monoclinic CrLa2O6 (001) surface [#15], 4.0 Å film
functional: HISS+SOC
remark: doubtful: it includes the strain energy of another functional's geometry
surface energy per unit area: 0.7 J/m^2

LaBiO3 [P21/c], (010) surface, 9.5 Å film
functional: DFT (r2SCAN)
ionization potential: 5.0 eV